When trigonal K<sub>3</sub>V<sub>5</sub>O<sub>14</sub> (potassium pentavanadate) (P31m, #157) is calculated with r²SCAN, the compression modulus is 44 GPa.

We ran r²SCAN on triclinic intermetallic Cu<sub>7</sub>Zn<sub>4</sub>Al (P-1, #2) and found that its compression modulus is 138 GPa.

When cubic intermetallic TaNbCr<sub>4</sub> (F-43m, #216) is calculated with r²SCAN, the compression modulus is 252 GPa.

We ran r²SCAN on tetragonal intermetallic Zr<sub>2</sub>Ag (I4/mmm, #139) and found that its compression modulus is 108 GPa.

When tetragonal intermetallic Zr<sub>5</sub>Cu<sub>4</sub>Zn (P4/mmm, #123) is calculated with r²SCAN, the compression modulus is 120 GPa.

When ErOsB4 (Pbam) is calculated with r²SCAN, the compression modulus is 251 GPa.

When tetragonal calcium tin selenide CaSnSe<sub>2</sub> (P4/mmm, #123) is calculated with r2SCAN+rVV10, the compression modulus is 55 GPa.

We ran r²SCAN on orthorhombic Cu<sub>2</sub>PS<sub>3</sub> (Imm2, #44) and found that its compression modulus is 79 GPa.

When V2CoIr9 (P4/mmm) is calculated with r²SCAN, the compression modulus is 333 GPa.

When C14H9LaN2O10 (P-1) is calculated with r2SCAN+rVV10, the compression modulus is 31 GPa.

When cubic intermetallic ScMgAgIn (F-43m, #216) is calculated with r²SCAN, the compression modulus is 72 GPa.

When cubic intermetallic HfRhCu<sub>4</sub> (F-43m, #216) is calculated with r²SCAN, the compression modulus is 186 GPa.

When orthorhombic intermetallic Sr<sub>4</sub>In<sub>3</sub>Ga (Pmm2, #25) is calculated with r²SCAN, the compression modulus is 29 GPa.

When the La-Mg-Au-Zn compound LaMgAu2Zn (#119) is calculated with r²SCAN, the compression modulus is 82 GPa.

We ran r²SCAN on monoclinic Y<sub>8</sub>As<sub>3</sub>S<sub>4</sub> (C2/m, #12) and found that its compression modulus is 84 GPa.

When orthorhombic intermetallic BaMg<sub>10</sub>Al<sub>2</sub> (Fmmm, #69) is calculated with r²SCAN, the compression modulus is 39 GPa.